DFT results

With harmonic transition-state theory on rev-vdW-DF2, we obtain for HCOOH(ads) → HCOO(ads) + H(ads) on Rh(211) at a Cl precoverage of 5.6 nm⁻² (in-plane cell area 1.07 nm²) (remark: this method missed its lab check on clean surfaces' barriers) a log10 of the rate constant of the forward reaction in s⁻¹ at 200 °C of 8.9, a log10 of the rate constant of the forward reaction in s⁻¹ at 300 °C of 9.6, a log10 of the rate constant of the forward reaction in s⁻¹ at 400 °C of 10.1 and a 300 °C reverse rate constant per site at unit coverages, log10(k/s⁻¹) of 8.1.

With harmonic transition-state theory on RPBE//rev-vdW-DF2, we obtain for the reaction Al(N(CH3)2)Cl2* → Al(N(CH3)2)Cl* + Cl* on Al-terminated NiAl(100) a log10 of the rate constant of the forward reaction in s⁻¹ at 200 °C of 10.5, a log10 of the rate constant of the forward reaction in s⁻¹ at 300 °C of 10.9, a log10 of the rate constant of the forward reaction in s⁻¹ at 400 °C of 11.2, a 300 °C reverse rate constant per site at unit coverages, log10(k/s⁻¹) of 8.5 and a log10 γ at 300 °C, γ = reaction probability per gas-surface collision of 0.0.

Calculations on the reaction TiCpCl3* → TiCpCl2* + Cl* on Si-terminated C54-TiSi2(111) precovered with 3.7 N(CH3)2 per nm² (in-plane cell area 1.36 nm²) with harmonic transition-state theory on r²SCAN+rVV10//rev-vdW-DF2 (remark: the same calculation in rev-vdW-DF2 missed its lab check on clean surfaces' barriers; the layer rearranges into a higher form than its reference, and a lower one may exist; may be too fast, as any rise to the separated fragments isn't counted) yield a log10 of the rate constant of the forward reaction in s⁻¹ at 200 °C of 0.3, a log10 of the rate constant of the forward reaction in s⁻¹ at 300 °C of 2.5, a log10 of the rate constant of the forward reaction in s⁻¹ at 400 °C of 4.0 and a log10 of the reactive sticking coefficient at 300 °C, neglecting site blocking by the layer of -8.4.

With harmonic transition-state theory on r²SCAN+rVV10//rev-vdW-DF2, we obtain for the MoCl5* + SiH3* → MoCl4* + SiH3Cl* step on the (110) surface of Mo5Si3 with Si termination (remark: the same calculation in rev-vdW-DF2 missed its lab check on barriers; a much lower path may exist; only an estimate, as no saddle converged; further bonds break past the saddle) a log10 k_fwd (s⁻¹ per site, unit coverages) at 200 °C of -13.2, a log10 k_fwd (s⁻¹ per site, unit coverages) at 300 °C of -8.4 and a log10 k_fwd (s⁻¹ per site, unit coverages) at 400 °C of -5.0.

With harmonic transition-state theory on RPBE//rev-vdW-DF2, we obtain for the surface reaction CH3CH2CH2CH3(a) → CH3CH2CH2CH2(a) + H(a) on the Si termination of HfSi(210) (unit cell axes b < c < a) (remark: the reactant is unbound in this method, so this means little) a log10 of the rate constant of the forward reaction in s⁻¹ at 200 °C of 0.2, a log10 of the rate constant of the forward reaction in s⁻¹ at 300 °C of 2.3 and a log10 of the rate constant of the forward reaction in s⁻¹ at 400 °C of 3.7.

Calculations on the reaction MoO2(acac)2* → MoO2(CH3C(O)CHC(CH2)O)(acac)* + H* on Mo(321) (acac: acetylacetonate) with harmonic transition-state theory on optB88-vdW//rev-vdW-DF2 (remark: the same calculation in rev-vdW-DF2 missed its lab check on barriers; the barrier may be far too high, as the path may not begin at the reactant's lowest pose) yield a log10 of the rate constant of the forward reaction in s⁻¹ at 200 °C of 7.3, a log10 of the rate constant of the forward reaction in s⁻¹ at 300 °C of 8.4 and a log10 of the rate constant of the forward reaction in s⁻¹ at 400 °C of 9.1.

With harmonic transition-state theory on RPBE//rev-vdW-DF2, we obtain for the reaction Ru(CH2CHCH2)2(cod)* → Ru(cyclo[CCH2CH2CHCHCH2CH2CH])(CH2CHCH2)2* + H* on Ru(0001) precovered with 10.1 H per nm² (1.59 nm² cell, cod: 1,5-cyclooctadiene) (remark: the search may have missed a lower arrangement of the layer; may be too fast, as any rise to the separated fragments isn't counted; the reactant is unbound in this method, so this means little) a log10 of the rate constant of the forward reaction in s⁻¹ at 200 °C of -5.4, a log10 of the rate constant of the forward reaction in s⁻¹ at 300 °C of -2.3 and a log10 of the rate constant of the forward reaction in s⁻¹ at 400 °C of 0.0.

With harmonic transition-state theory on r²SCAN+rVV10//rev-vdW-DF2, we obtain for Ir(CH2CHCH2)(CO)3* → Ir(CH2CHCH)(CO)3* + H* on Ir(211) already carrying 7.7 × 10¹⁴ NH/cm² (in-plane cell area 1.82 nm²) (remark: the same calculation in rev-vdW-DF2 missed its lab check on clean surfaces' barriers; an adsorbed state may be short-lived; it may split as it lands; the barrier may be far too high, as the path may not begin at the reactant's lowest pose; the barrier may be far too high, as the top wasn't joined to the reactant; no saddle, as the path falls straight to the products; may be too fast, as any rise to the separated fragments isn't counted; further bonds break past the saddle) a log10 of the rate constant of the forward reaction in s⁻¹ at 200 °C of 2.8, a log10 of the rate constant of the forward reaction in s⁻¹ at 300 °C of 4.6 and a log10 of the rate constant of the forward reaction in s⁻¹ at 400 °C of 5.9.

Calculations on SiClF3(ads) → SiF3(ads) + Cl(ads) on CoSi2(110) with mixed Co/Si termination with harmonic transition-state theory on RPBE//rev-vdW-DF2 (remark: the reactant is unbound in this method, so this means little) yield a log10 of the rate constant of the forward reaction in s⁻¹ at 200 °C of 2.9, a log10 of the rate constant of the forward reaction in s⁻¹ at 300 °C of 4.5 and a log10 of the rate constant of the forward reaction in s⁻¹ at 400 °C of 5.6.

With harmonic transition-state theory on optB88-vdW//rev-vdW-DF2, we obtain for SiI2OCH(CH2N(CH3)2)(CH3)(ads) → SiIOCH(CH2N(CH3)2)(CH3)(ads) + I(ads) on NiSi(010) with Ni/Si termination (axes b < a < c) (remark: the same calculation in rev-vdW-DF2 missed its lab check on barriers; the surface itself rearranges) a log10 of the rate constant of the forward reaction in s⁻¹ at 200 °C of 11.6, a log10 of the rate constant of the forward reaction in s⁻¹ at 300 °C of 11.8 and a log10 of the rate constant of the forward reaction in s⁻¹ at 400 °C of 11.9.

With harmonic transition-state theory on RPBE//rev-vdW-DF2, we obtain for the reaction H2* → 2 H* on Si-terminated PtSi(011) (axes b < a < c) precovered with 6.3 Cl per nm² (in-plane cell area 1.58 nm²) (remark: the surface itself rearranges) a log10 of the rate constant of the forward reaction in s⁻¹ at 200 °C of 0.6, a log10 of the rate constant of the forward reaction in s⁻¹ at 300 °C of 2.0, a log10 of the rate constant of the forward reaction in s⁻¹ at 400 °C of 3.1, a 300 °C reverse rate constant per site at unit coverages, log10(k/s⁻¹) of 7.9 and a log10 of the reactive sticking coefficient at 300 °C, neglecting site blocking by the layer of -9.5.

With harmonic transition-state theory on RPBE//rev-vdW-DF2, we obtain for the dissociation of adsorbed CH3NH2 to adsorbed CH3 and NH2 on Sc/Si-terminated ScSi(010) (c < a < b setting) a log10 of the rate constant of the forward reaction in s⁻¹ at 200 °C of -1.5, a log10 of the rate constant of the forward reaction in s⁻¹ at 300 °C of 1.1, a log10 of the rate constant of the forward reaction in s⁻¹ at 400 °C of 2.9, a 300 °C reverse rate constant per site at unit coverages, log10(k/s⁻¹) of -9.3 and a log10 γ at 300 °C, γ = reaction probability per gas-surface collision of -9.8.